Computed values

- La5Ag4Cu (101) (P4/mmm), film thickness 7.2 Å: DFT (PBEsol) surface energy per unit area 1.0 J/m2
- BaZn2AlSn (100) (I4mm), film thickness 9.2 Å: hybrid DFT (HSE06) (remark: doubtful: it includes the strain energy of another functional's geometry) surface energy per unit area 0.8 J/m2
- VGaO3 (Cmcm), (010) surface, 12.1 Å film: DFT (PBEsol) (remark: not the ground state) surface energy per unit area 0.9 J/m2
- Ca2CuGe2 (C2/m), (010) surface, 8.6 Å film: DFT-LDA (remark: doubtful: it includes the strain energy of another functional's geometry) surface energy per unit area 1.2 J/m2
- RuO2 (100) (C2/m), film thickness 20.7 Å: SevenNet-0 (machine-learned potential) surface energy per unit area 1.0 J/m2
- Y2Rh2Zn (100) (C2/c), film thickness 9.5 Å: HSEsol (remark: doubtful: it includes the strain energy of another functional's geometry) surface energy per unit area 1.5 J/m2
- Fe4Co3Pd (I4/mmm), (100) surface, 3.8 Å film: DFT (PBEsol) surface energy per unit area 2.4 J/m2
- Pt3Cu4 (C2/m), (100) surface, 5.2 Å film: DFT (PBEsol) surface energy per unit area 1.9 J/m2
- Au2Cu (010) (Pnma), film thickness 8.0 Å: SevenNet-l3i5 (machine-learned potential) surface energy per unit area 1.0 J/m2
- TiNiGe (010) (Pnma), film thickness 7.4 Å: DFT (PBEsol) surface energy per unit area 2.5 J/m2
- Li2CdGe (110) (Fm-3m), film thickness 6.7 Å: DFT (PBEsol) surface energy per unit area 0.7 J/m2
- CaZnPH (11-20) (R-3m), film thickness 6.0 Å: PET-OMAD-S (machine-learned potential) surface energy per unit area 0.8 J/m2